Calculated properties

Compound; Case; Functional; Remark; Average bulk-based EA of the two surfaces [eV]
a free-standing (100) film of 6 cation layers cut from antipolar orthorhombic (Pbca) Hf0.5Zr0.5O2; indexed on a 10.0 × 5.2 × 5.1 Å cell, Hf and Zr in alternate planes, with 1 × (O added as a peroxide) on each face per 27 Å² cell; one-shot HSE06 on r²SCAN+rVV10 orbitals and geometries; "not checked against measurements; the k-mesh can miss a band edge"; 2.88